DFT results

At the r2SCAN + T-matrix and Boltzmann transport level, interstitial W in 4H-SiC (space group P63mc) (4H polytype, neutral, 1e20 defects/cm³) (remark: this method missed its lab check) shows an average inverse relaxation time for phonon-defect scattering at 2 THz of 4.4 ns⁻¹, an average inverse relaxation time for phonon-defect scattering at 3 THz of 39 ns⁻¹, an average inverse relaxation time for phonon-defect scattering at 4 THz of 360 ns⁻¹, an average inverse relaxation time for phonon-defect scattering at 6 THz of 340 ns⁻¹, an average inverse relaxation time for phonon-defect scattering at 8 THz of 190 ns⁻¹ and an average inverse relaxation time for phonon-defect scattering at 12 THz of 210 ns⁻¹. According to HSE06 (partly with r2SCAN force constants) + T-matrix and Boltzmann transport, the point defect H_N in aluminium nitride (zero net charge, vacancy-interstitial-type complex with hydrogen off-center, concentration 1x10^20 cm^-3) (remark: the same calculation in r2SCAN missed its lab check) has an average inverse relaxation time for phonon-defect scattering at 2 THz of 1.9 ns⁻¹, an average inverse relaxation time for phonon-defect scattering at 3 THz of 16 ns⁻¹, an average inverse relaxation time for phonon-defect scattering at 4 THz of 110 ns⁻¹, an average inverse relaxation time for phonon-defect scattering at 6 THz of 140 ns⁻¹, an average inverse relaxation time for phonon-defect scattering at 8 THz of 100 ns⁻¹ and an average inverse relaxation time for phonon-defect scattering at 12 THz of 120 ns⁻¹. At the r2SCAN + T-matrix and Boltzmann transport level, the point defect H_i in zinc-blende GeSi (space group F-43m, no. 216) (ordered structure, -1 charge state, defect concentration 1×10²⁰ cm⁻³, electron-phonon scattering neglected) (remark: this method missed its lab check on dopants that give free carriers; the real, disordered material conducts heat much less well) shows an average inverse relaxation time for phonon-defect scattering at 0.5 THz of 0.0053 ns⁻¹, an average inverse relaxation time for phonon-defect scattering at 1 THz of 0.092 ns⁻¹, an average inverse relaxation time for phonon-defect scattering at 1.5 THz of 0.57 ns⁻¹, an average inverse relaxation time for phonon-defect scattering at 2 THz of 2.9 ns⁻¹, an average inverse relaxation time for phonon-defect scattering at 3 THz of 44 ns⁻¹ and an average inverse relaxation time for phonon-defect scattering at 4 THz of 24 ns⁻¹. According to r2SCAN + T-matrix and Boltzmann transport, the point defect Cu_i in aluminium arsenide (q = +1, defect density 1×10²⁰ cm⁻³, without phonon-carrier scattering) (remark: this method missed its lab check on dopants that give free carriers; the defect's scattering is probably a little low) has an average inverse relaxation time for phonon-defect scattering at 0.5 THz of 0.018 ns⁻¹, an average inverse relaxation time for phonon-defect scattering at 1 THz of 0.67 ns⁻¹, an average inverse relaxation time for phonon-defect scattering at 1.5 THz of 41 ns⁻¹, an average inverse relaxation time for phonon-defect scattering at 2 THz of 69 ns⁻¹, an average inverse relaxation time for phonon-defect scattering at 3 THz of 69 ns⁻¹ and an average inverse relaxation time for phonon-defect scattering at 4 THz of 110 ns⁻¹. According to r2SCAN + T-matrix and Boltzmann transport, the point defect B_In in indium monoarsenide (neutral defects at 1e20 cm⁻³) (remark: this method missed its lab check; the host's gap nearly or wholly closes in this functional) has an average inverse relaxation time for phonon-defect scattering at 0.5 THz of 0.13 ns⁻¹, an average inverse relaxation time for phonon-defect scattering at 1 THz of 3.7 ns⁻¹, an average inverse relaxation time for phonon-defect scattering at 1.5 THz of 35 ns⁻¹ and an average inverse relaxation time for phonon-defect scattering at 2 THz of 70 ns⁻¹. According to PBEsol (partly with r2SCAN force constants) + T-matrix and Boltzmann transport, W on B's site in BN (space group F-43m) (charge +1, 2 unpaired electrons, no free-carrier scattering, 1e20 defects/cm³) (remark: the same calculation in r2SCAN missed its lab check on dopants that give free carriers; the defect's scattering is probably a little low; leaves out scattering by the defect's spin or reorientation; from a small supercell, whose images affect the defect strongly) has an average inverse relaxation time for phonon-defect scattering at 3 THz of 750 ns⁻¹, an average inverse relaxation time for phonon-defect scattering at 4 THz of 99 ns⁻¹, an average inverse relaxation time for phonon-defect scattering at 6 THz of 32 ns⁻¹, an average inverse relaxation time for phonon-defect scattering at 8 THz of 40 ns⁻¹, an average inverse relaxation time for phonon-defect scattering at 12 THz of 89 ns⁻¹ and an average inverse relaxation time for phonon-defect scattering at 16 THz of 120 ns⁻¹. According to r2SCAN + T-matrix and Boltzmann transport, substitutional vanadium in diamond (carbon) (1 × 10²⁰ cm⁻³ neutral defects, each with 1 unpaired spin) (remark: this method missed its lab check; leaves out scattering by the defect's spin or reorientation; rough, as its electronic state depends on the k-points) has an average inverse relaxation time for phonon-defect scattering at 4 THz of 4.2 ns⁻¹, an average inverse relaxation time for phonon-defect scattering at 6 THz of 790 ns⁻¹, an average inverse relaxation time for phonon-defect scattering at 8 THz of 79 ns⁻¹, an average inverse relaxation time for phonon-defect scattering at 12 THz of 100 ns⁻¹, an average inverse relaxation time for phonon-defect scattering at 16 THz of 200 ns⁻¹ and an average inverse relaxation time for phonon-defect scattering at 24 THz of 120 ns⁻¹. According to PBEsol (partly with r2SCAN force constants) + T-matrix and Boltzmann transport, the point defect Gd_In in indium monophosphide (neutral defects at 1e20 cm⁻³) (remark: the same calculation in r2SCAN missed its lab check) has an average inverse relaxation time for phonon-defect scattering at 0.5 THz of 0.21 ns⁻¹, an average inverse relaxation time for phonon-defect scattering at 1 THz of 8.2 ns⁻¹, an average inverse relaxation time for phonon-defect scattering at 1.5 THz of 110 ns⁻¹, an average inverse relaxation time for phonon-defect scattering at 2 THz of 42 ns⁻¹ and an average inverse relaxation time for phonon-defect scattering at 3 THz of 2.4 ns⁻¹. According to r2SCAN + T-matrix and Boltzmann transport, the point defect P_N in β-trisilicon tetranitride (space group P63/m, no. 176) (6h N site, charge +1, 1 unpaired electron, no free-carrier scattering, 1e20 defects/cm³) (remark: this method missed its lab check on dopants that give free carriers; the defect's scattering is probably a little low; leaves out scattering by the defect's spin or reorientation; this method makes the pure crystal's conductivity far too high) has an average inverse relaxation time for phonon-defect scattering at 2 THz of 3.2 ns⁻¹, an average inverse relaxation time for phonon-defect scattering at 3 THz of 310 ns⁻¹, an average inverse relaxation time for phonon-defect scattering at 4 THz of 130 ns⁻¹, an average inverse relaxation time for phonon-defect scattering at 6 THz of 93 ns⁻¹, an average inverse relaxation time for phonon-defect scattering at 8 THz of 120 ns⁻¹ and an average inverse relaxation time for phonon-defect scattering at 12 THz of 120 ns⁻¹. At the HSE06 (partly with r2SCAN force constants) + T-matrix and Boltzmann transport level, Sb on B's site in cubic BAs (space group F-43m) (charge +1, 1 unpaired electron, no free-carrier scattering, 1e20 defects/cm³) (remark: the same calculation in r2SCAN missed its lab check on dopants that give free carriers; leaves out scattering by the defect's spin or reorientation; from a small supercell, whose images affect the defect strongly) shows an average inverse relaxation time for phonon-defect scattering at 1.5 THz of 14 ns⁻¹, an average inverse relaxation time for phonon-defect scattering at 2 THz of 330 ns⁻¹, an average inverse relaxation time for phonon-defect scattering at 3 THz of 36 ns⁻¹, an average inverse relaxation time for phonon-defect scattering at 4 THz of 63 ns⁻¹, an average inverse relaxation time for phonon-defect scattering at 6 THz of 68 ns⁻¹ and an average inverse relaxation time for phonon-defect scattering at 8 THz of 68 ns⁻¹. According to r2SCAN + T-matrix and Boltzmann transport, the point defect Sr_In in bixbyite diindium trioxide (space group Ia-3, no. 206) (In position of site symmetry S6, defect charge -1, defect density 1E20/cm³, electron-phonon scattering not included) (remark: this method missed its lab check on dopants that give free carriers; the defect's scattering is probably a little low) has an average inverse relaxation time for phonon-defect scattering at 0.5 THz of 0.011 ns⁻¹, an average inverse relaxation time for phonon-defect scattering at 1 THz of 0.16 ns⁻¹, an average inverse relaxation time for phonon-defect scattering at 1.5 THz of 2.3 ns⁻¹, an average inverse relaxation time for phonon-defect scattering at 2 THz of 62 ns⁻¹, an average inverse relaxation time for phonon-defect scattering at 3 THz of 34 ns⁻¹ and an average inverse relaxation time for phonon-defect scattering at 4 THz of 18 ns⁻¹. At the PBEsol (partly with r2SCAN force constants) + T-matrix and Boltzmann transport level, the O vacancy in IGZO (space group R3m, no. 160) (ordered configuration, O site (1 Ga, 3 In neighbors), charge state q = 0, n_def = 1 × 10²⁰ cm⁻³) (remark: the same calculation in r2SCAN missed its lab check; the real, disordered material conducts heat much less well; a lower structure may have been missed; this charge state may not be the stable one) shows an average inverse relaxation time for phonon-defect scattering at 0.5 THz of 0.10 ns⁻¹, an average inverse relaxation time for phonon-defect scattering at 1 THz of 1.9 ns⁻¹, an average inverse relaxation time for phonon-defect scattering at 1.5 THz of 15 ns⁻¹, an average inverse relaxation time for phonon-defect scattering at 2 THz of 180 ns⁻¹, an average inverse relaxation time for phonon-defect scattering at 3 THz of 79 ns⁻¹ and an average inverse relaxation time for phonon-defect scattering at 4 THz of 66 ns⁻¹. According to HSE06 (partly with r2SCAN force constants) + T-matrix and Boltzmann transport, the point defect As_O in monoclinic hafnium(IV) oxide (1×10²⁰ cm⁻³ defects of net charge -1, arsenic shifted from the triply coordinated oxygen position on relaxation, scattering by free electrons and holes omitted) (remark: the same calculation in r2SCAN missed its lab check on dopants that give free carriers; the defect's scattering is probably a little low; the host's anharmonic force constants fit less well than usual) has an average inverse relaxation time for phonon-defect scattering at 1.5 THz of 9.9 ns⁻¹, an average inverse relaxation time for phonon-defect scattering at 2 THz of 79 ns⁻¹, an average inverse relaxation time for phonon-defect scattering at 3 THz of 100 ns⁻¹, an average inverse relaxation time for phonon-defect scattering at 4 THz of 96 ns⁻¹, an average inverse relaxation time for phonon-defect scattering at 6 THz of 140 ns⁻¹ and an average inverse relaxation time for phonon-defect scattering at 8 THz of 140 ns⁻¹. At the PBEsol (partly with r2SCAN force constants) + T-matrix and Boltzmann transport level, the O vacancy in monoclinic gallium sesquioxide (threefold-coordinated O site with two octahedral Ga neighbors, +2 charge state, free-carrier scattering neglected, defect concentration 1 × 10²⁰ cm⁻³) (remark: the same calculation in r2SCAN missed its lab check on dopants that give free carriers; the defect's scattering is probably a little low; the longest shear waves are probably too slow; a lower structure may have been missed; this charge state may not be the stable one) shows an average inverse relaxation time for phonon-defect scattering at 1 THz of 2.7 ns⁻¹. According to r2SCAN + T-matrix and Boltzmann transport, C on Al's site in zinc-blende AlP (space group F-43m) (charge +1, no free-carrier scattering, 1e20 defects/cm³) (remark: this method missed its lab check on dopants that give free carriers; the defect's scattering is probably a little low) has an average inverse relaxation time for phonon-defect scattering at 1 THz of 0.053 ns⁻¹, an average inverse relaxation time for phonon-defect scattering at 1.5 THz of 0.34 ns⁻¹, an average inverse relaxation time for phonon-defect scattering at 2 THz of 1.4 ns⁻¹, an average inverse relaxation time for phonon-defect scattering at 3 THz of 15 ns⁻¹, an average inverse relaxation time for phonon-defect scattering at 4 THz of 68 ns⁻¹ and an average inverse relaxation time for phonon-defect scattering at 6 THz of 130 ns⁻¹. At the r2SCAN + T-matrix and Boltzmann transport level, the point defect W_B in zinc-blende boron monophosphide (defect density 1e20 cm-3, +1 charge state, 2 unpaired spins, electron-phonon scattering not included) (remark: this method missed its lab check on dopants that give free carriers; leaves out scattering by the defect's spin or reorientation) shows an average inverse relaxation time for phonon-defect scattering at 1.5 THz of 2.2 ns⁻¹, an average inverse relaxation time for phonon-defect scattering at 2 THz of 15 ns⁻¹, an average inverse relaxation time for phonon-defect scattering at 3 THz of 880 ns⁻¹, an average inverse relaxation time for phonon-defect scattering at 4 THz of 64 ns⁻¹, an average inverse relaxation time for phonon-defect scattering at 6 THz of 100 ns⁻¹ and an average inverse relaxation time for phonon-defect scattering at 8 THz of 170 ns⁻¹. At the PBEsol (partly with r2SCAN force constants) + T-matrix and Boltzmann transport level, P on O's site in wurtzite ZnO (space group P63mc) (charge -1, no free-carrier scattering, 1e20 defects/cm³) (remark: the same calculation in r2SCAN missed its lab check on dopants that give free carriers; the defect's scattering is probably a little low; the change in the bonds probably reaches beyond the atoms calculated) shows an average inverse relaxation time for phonon-defect scattering at 1.5 THz of 6.1 ns⁻¹, an average inverse relaxation time for phonon-defect scattering at 2 THz of 43 ns⁻¹, an average inverse relaxation time for phonon-defect scattering at 3 THz of 50 ns⁻¹ and an average inverse relaxation time for phonon-defect scattering at 4 THz of 50 ns⁻¹. At the HSE06 (partly with r2SCAN force constants) + T-matrix and Boltzmann transport level, the point defect P_Al in alpha-aluminum(III) oxide (neutral defects at 1e20 cm⁻³) (remark: the same calculation in r2SCAN missed its lab check) shows an average inverse relaxation time for phonon-defect scattering at 2 THz of 0.57 ns⁻¹, an average inverse relaxation time for phonon-defect scattering at 3 THz of 3.4 ns⁻¹, an average inverse relaxation time for phonon-defect scattering at 4 THz of 14 ns⁻¹, an average inverse relaxation time for phonon-defect scattering at 6 THz of 170 ns⁻¹, an average inverse relaxation time for phonon-defect scattering at 8 THz of 160 ns⁻¹ and an average inverse relaxation time for phonon-defect scattering at 12 THz of 150 ns⁻¹. At the r2SCAN + T-matrix and Boltzmann transport level, the point defect S_P in gallium monophosphide (q = +1, defect density 1×10²⁰ cm⁻³, without phonon-carrier scattering) (remark: this method missed its lab check on dopants that give free carriers; the defect's scattering is probably a little low) shows an average inverse relaxation time for phonon-defect scattering at 0.5 THz of 0.00093 ns⁻¹, an average inverse relaxation time for phonon-defect scattering at 1 THz of 0.019 ns⁻¹, an average inverse relaxation time for phonon-defect scattering at 1.5 THz of 0.15 ns⁻¹, an average inverse relaxation time for phonon-defect scattering at 2 THz of 1.1 ns⁻¹ and an average inverse relaxation time for phonon-defect scattering at 3 THz of 17 ns⁻¹. According to r2SCAN + T-matrix and Boltzmann transport, gallium-site vanadium in gallium monoarsenide (neutral defect with 2 unpaired electrons, concentration 1 × 10²⁰ cm⁻³) (remark: this method missed its lab check; leaves out scattering by the defect's spin or reorientation) has an average inverse relaxation time for phonon-defect scattering at 0.5 THz of 0.021 ns⁻¹, an average inverse relaxation time for phonon-defect scattering at 1 THz of 0.42 ns⁻¹, an average inverse relaxation time for phonon-defect scattering at 1.5 THz of 3.2 ns⁻¹, an average inverse relaxation time for phonon-defect scattering at 2 THz of 17 ns⁻¹, an average inverse relaxation time for phonon-defect scattering at 3 THz of 17 ns⁻¹ and an average inverse relaxation time for phonon-defect scattering at 4 THz of 2.2 ns⁻¹. At the r2SCAN + T-matrix and Boltzmann transport level, C on Al's site in AlSb (space group F-43m) (charge +1, no free-carrier scattering, 1e20 defects/cm³) (remark: this method missed its lab check on dopants that give free carriers; the defect's scattering is probably a little low) shows an average inverse relaxation time for phonon-defect scattering at 0.5 THz of 0.017 ns⁻¹, an average inverse relaxation time for phonon-defect scattering at 1 THz of 0.49 ns⁻¹, an average inverse relaxation time for phonon-defect scattering at 1.5 THz of 9.4 ns⁻¹, an average inverse relaxation time for phonon-defect scattering at 2 THz of 49 ns⁻¹ and an average inverse relaxation time for phonon-defect scattering at 3 THz of 89 ns⁻¹. According to HSE06 (partly with r2SCAN force constants) + T-matrix and Boltzmann transport, the point defect P_i in magnesium monoxide (q = +3, defect density 1×10²⁰ cm⁻³, without phonon-carrier scattering) (remark: the same calculation in r2SCAN missed its lab check on dopants that give free carriers; the defect's scattering is probably a little low) has an average inverse relaxation time for phonon-defect scattering at 2 THz of 20 ns⁻¹, an average inverse relaxation time for phonon-defect scattering at 3 THz of 110 ns⁻¹, an average inverse relaxation time for phonon-defect scattering at 4 THz of 270 ns⁻¹, an average inverse relaxation time for phonon-defect scattering at 6 THz of 450 ns⁻¹, an average inverse relaxation time for phonon-defect scattering at 8 THz of 320 ns⁻¹ and an average inverse relaxation time for phonon-defect scattering at 12 THz of 340 ns⁻¹. According to PBEsol (partly with r2SCAN force constants) + T-matrix and Boltzmann transport, the point defect Fe_i in elemental silicon (neutral defect with 2 unpaired electrons, concentration 1 × 10²⁰ cm⁻³) (remark: the same calculation in r2SCAN missed its lab check; leaves out scattering by the defect's spin or reorientation; from a small supercell, whose images affect the defect strongly) has an average inverse relaxation time for phonon-defect scattering at 1 THz of 0.15 ns⁻¹, an average inverse relaxation time for phonon-defect scattering at 1.5 THz of 0.92 ns⁻¹, an average inverse relaxation time for phonon-defect scattering at 2 THz of 3.9 ns⁻¹, an average inverse relaxation time for phonon-defect scattering at 3 THz of 47 ns⁻¹, an average inverse relaxation time for phonon-defect scattering at 4 THz of 76 ns⁻¹ and an average inverse relaxation time for phonon-defect scattering at 6 THz of 110 ns⁻¹. At the PBEsol (partly with r2SCAN force constants) + T-matrix and Boltzmann transport level, the point defect Na_Ga in gallium mononitride (q = -2, defect density 1×10²⁰ cm⁻³, without phonon-carrier scattering) (remark: the same calculation in r2SCAN missed its lab check on dopants that give free carriers; the defect's scattering is probably a little low) shows an average inverse relaxation time for phonon-defect scattering at 1 THz of 0.15 ns⁻¹, an average inverse relaxation time for phonon-defect scattering at 1.5 THz of 0.72 ns⁻¹, an average inverse relaxation time for phonon-defect scattering at 2 THz of 2.3 ns⁻¹, an average inverse relaxation time for phonon-defect scattering at 3 THz of 13 ns⁻¹, an average inverse relaxation time for phonon-defect scattering at 4 THz of 48 ns⁻¹ and an average inverse relaxation time for phonon-defect scattering at 6 THz of 29 ns⁻¹.